First-principles data

Compound	Symmetry	Functional	Result	experiment
Mg2Hf3Zr2	Cmmm	r²SCAN	DOS at E_F with SOC 0.83 per eV per atom; cohesive energy E_c including the spin-orbit interaction 4.61 eV atom⁻¹	-
PrV2O6(IO3)	Pbcm	r²SCAN	Pr 5d orbital occupancy per atom 1.1; barycentre of the filled part of the Pr 5d band referenced to the valence band edge E_v -2.91 eV; V 3d orbital occupancy per atom 2.9; barycentre of the filled part of the V 3d band referenced to the valence band edge E_v -3.15 eV; I 5p orbital occupancy per atom 2.2; barycentre of the filled part of the I 5p band referenced to the valence band edge E_v -4.90 eV	-
As2Se3	Pnma	r2SCAN+rVV10 shifted to the HSE06 gap	refractive index along the a axis at 589 nm 3.97; n_b(589 nm) 5.81; refractive index for 589 nm light polarised parallel to the c-axis 4.79	As2Se3 (amorphous): refractive index = 2.8 (at 10600 nm, 298 K); As2Se3 (phase not stated): refractive index = 2.9 (single crystal, at 20000 nm, along c)
triclinic K₃Mo₄O₁₃F·3H₂O	P-1	r²SCAN	average volume per atom 13.1 Å³ per atom	-
rhombohedral Pb₂AsAt	R-3m	r2SCAN+rVV10	formation energy -0.30 eV atom⁻¹	-
ScRu2Si	Cmcm	r²SCAN	distance between the nearest ruthenium and silicon atoms 2.42 Å; distance between the nearest scandium and ruthenium atoms 2.82 Å	-
orthorhombic gallium orthotantalate	Pna2₁	r2SCAN shifted to the HSE06 gap	refractive index along the a axis at 589 nm 2.11; n_b(589 nm) 2.17; refractive index for 589 nm light polarised parallel to the c-axis 2.17	-
orthorhombic Zr₂IrPd	Amm2	r²SCAN	average Bader volume of Zr 13.7 Å^3; average Bader volume of Ir 24.9 Å^3; average Bader volume of Pd 21.9 Å^3	-
orthorhombic Zn₂Sn	Cmcm	r²SCAN	average Bader charge of Zn -0.02 e; average Bader charge of Sn 0.03 e	-
tetragonal DyPt₂Si₂	P4/nmm	r²SCAN	CIELAB lightness 71; CIE a* 0.00; colour coordinate b* 7; chroma (C*_ab) 7	-
tetragonal LaRh₂GeBi	P4/nmm	r²SCAN	La 5d PDOS at E_F (states/eV/La atom) 0.63; La 4f PDOS at E_F (states/eV/La atom) 0.067; Rh 4d PDOS at E_F (states/eV/Rh atom) 0.57; Ge 4s PDOS at E_F (states/eV/Ge atom) 0.018; Ge 4p PDOS at E_F (states/eV/Ge atom) 0.31; Bi 6s PDOS at E_F (states/eV/Bi atom) 0.012	-
orthorhombic Y₂NiIrSi₄	Amm2	r²SCAN	bare intraband plasma frequency ħω_p 4.59 eV; unscreened plasma energy (minimum over polarisation directions) 2.62 eV; lowest plasmon energy ħω_pl 17.44 eV; absorptance averaged over the solar spectrum in the opaque limit 43 %; T_vis of a 10 nm film 29 %; hyperbolic bandwidth 0.00 eV	-